Task: estimate the r2SCAN result for Cd<sub>3</sub>Te<sub>4</sub>Zn (space group #215) (remark: doubtful: it includes the strain energy of another functional's geometry).
Answer: mixing energy relative to ZnTe and CdTe in the F-43m structure 7.788 meV per atom